Mg2Y2AgAu3 (space group I4mm) by LDA (remark: doubtful: it includes the strain energy of another functional's geometry) -> mixing enthalpy with respect to P4/mmm MgYAu2 and P4/mmm MgYAg2 -7.098 meV/atom